Simulation summary

At the r2SCAN+rVV10 level, a vacuum-separated Hf0.5Zr0.5O2 (001) slab containing 8 cation planes and constructed from the non-centrosymmetric orthorhombic structure (space group Pca2_1) (P ∥ c, alt. Hf/Zr planes, 1×2 cell, 1 O²⁻ per 53 Å² relocated from (−) face to (+) face) (remark: not checked against measurements) shows a normalised mid-film polar displacement δ/δ_bulk along the bulk displacement direction of 110 %, a mid-film cation–anion polar displacement (in-plane magnitude) of 0.008 Å and a surface-normal component of the polar displacement at mid-thickness (cations vs. anions, toward the positive face) of 0.317 Å.